Computed values

## orthorhombic Ru3CoRh2Al6 [Cmmm, No. 65], neutral Ru vacancy (V_Ru) (site 2 of 2), 36 atoms per supercell
DFT-r2SCAN results
mean outward NN displacement Δr around the defect: -0.033 angstrom
greatest distance moved by any host atom: 0.037 angstrom

## K2Pb2Ge2O7 [P-3], neutral O vacancy (2-fold site), 26-atom cell
DFT-HSE06 results
mean outward NN displacement Δr around the defect: -0.460 angstrom
greatest distance moved by any host atom: 0.460 angstrom

## Pd6NiAg [P4/mmm], neutral Pd vacancy (next to 4 Ag and 8 Pd), 32-atom cell
DFT-PBEsol results
mean outward NN displacement Δr around the defect: -0.036 angstrom
greatest distance moved by any host atom: 0.108 angstrom

## Ti5Pt3Ni2Ge5 [C2], neutral Ti vacancy (site 2 of 3), 30-atom cell
DFT-r2SCAN results
mean outward NN displacement Δr around the defect: -0.021 angstrom
greatest distance moved by any host atom: 0.114 angstrom